formula; case; theory; remark; Rice-Wang ΔW_sep per solute, solute retained on the cleaved Ir surface (< 0 embrittling) [eV]; areal change in interface separation energy caused by the solute, solute left on the Ir surface [J m⁻²]
Th solute at the CSL-matched Ir(111)‖Ti(0001) interface; A = 1.02 nm² per solute, coincidence lattice of 16:13 surface meshes, azimuthal rotation 13.9°, Ti strained by 2.7% and 2.7%; r2SCAN; "this method missed its lab check; an idealized interface, with no sites tried inside the Ti; the interface's composition is only metastable; a lower structure may exist; the conductor would break within itself first"; -3.56; -0.56